DFT results

Q: What does DFT (r2SCAN) give for Zn2InSbO6 (R3)?
A: The electronic dielectric constant is 4.30, the ionic dielectric constant ε_ion is 11.3, the index of refraction (n) is 2.07, the double refraction is 0.035, the sub-bandgap reflectance is 0.122 and the high-frequency polarizability α∞ is 14.2 Å³ per formula unit.

Task: estimate the DFT (r2SCAN) result for Sc2GeO5 (C2/c).
Answer: pressure coefficient dω/dp of the highest optical phonon 4.6 cm-1/GPa, γi of the highest-frequency mode 0.68 and elastic bulk modulus 125 GPa

Q: What does r2SCAN+U give for MnP2O6 (C2/c)?
A: The manganese phonon band centre is 193 cm^-1, the phosphorus phonon band centre is 637 cm^-1 and the oxygen phonon band centre is 530 cm^-1.

Task: estimate the r2SCAN+rVV10 result for PtP2S6 (C2).
Answer: nearest-neighbour P–S distance 2.03 angstrom and nearest-neighbour Pt–S distance 2.42 angstrom

Task: estimate the r2SCAN+rVV10 and r2SCAN result for P-phase Cu2MoS4.
Answer: peak electromechanical coupling k² of the shear thickness mode 0.4 %, maximum effective transverse piezoelectric stress constant of a clamped thin film 0.11 C/m2 and max. energy harvesting FoM 0.23 GPa

Q: What does DFT (r2SCAN) give for Y3(SeO3)4F (P63)?
A: The 298 K rms displacement ⟨u_c²⟩^(1/2) of fluorine atoms is 0.116 angstrom and the root mean square atomic displacement (F, ⊥ c, 298 K) is 0.100 angstrom.

Q: What does r2SCAN+rVV10 give for NH4(HF)4F (I41/a)?
A: The nitrogen phonon band centre is 644 cm^-1, the hydrogen phonon band centre is 1670 cm^-1 and the fluorine phonon band centre is 228 cm^-1.

Q: What does DFT (r2SCAN) give for Ba3Ge2B6O16 (P-1)?
A: The 1D RMS atomic displacement (B, 0 K) is 5.2 pm, the 1D RMS atomic displacement (B, 300 K) is 8.1 pm, the 1D RMS atomic displacement (O, 0 K) is 5.8 pm, the 1D RMS atomic displacement (O, 300 K) is 10.1 pm, the 1D RMS atomic displacement (Ge, 0 K) is 3.5 pm and the 1D RMS atomic displacement (Ge, 300 K) is 7.2 pm.

Q: What does hybrid DFT (HSE06) give for the Zn 2p3/2 core level of Zn2Ge3O8 (P4332)?
A: The binding energy EB (E_VBM = 0) is 1016.06 eV.

Q: What does DFT (r2SCAN) give for La5Ge3 (P6_3/mcm) (remark: has imaginary modes; without LO-TO splitting)?
A: The top zone-centre optical mode is 153 cm^-1.

Task: estimate the r2SCAN + spin-orbit coupling result for LaCuTeS (P2_1/c) (remark: The undoped crystal's own electrons and holes change the coefficient by 10 μV/K or more up to 10¹⁸ per cm³ at 600 K and up to 10¹⁹ at 900 K, and the second set's often at heavier doping and lower temperature too. Those values hang on the gap, and on giving electrons and holes the same relaxation time. r2SCAN usually makes a gap too narrow. HSE06 gives these bands a gap of 0.87 eV).
Answer: electrical conductivity divided by relaxation time (undoped, third-best conducting axis, 300 K) 1.4e-05 ×10¹⁸ per Ω m s, electrical conductivity divided by relaxation time (undoped, third-best conducting axis, 600 K) 0.0077 ×10¹⁸ per Ω m s and electrical conductivity divided by relaxation time (undoped, third-best conducting axis, 900 K) 0.085 ×10¹⁸ per Ω m s

Task: estimate the r2SCAN+U result for MgMn2O4 (I4_1/a).
Answer: phonon contribution to the Helmholtz free energy (T = 50 K) 71 meV atom⁻¹, phonon contribution to the Helmholtz free energy (T = 100 K) 70 meV atom⁻¹, phonon contribution to the Helmholtz free energy (T = 200 K) 64 meV atom⁻¹, phonon contribution to the Helmholtz free energy (T = 298 K) 51 meV atom⁻¹, phonon contribution to the Helmholtz free energy (T = 600 K) -25 meV atom⁻¹ and phonon contribution to the Helmholtz free energy (T = 1000 K) -180 meV atom⁻¹